r²SCAN gives Zn3Ga6Ge3As4P8 [#5] a net magnetization of 0.00 μB/atom.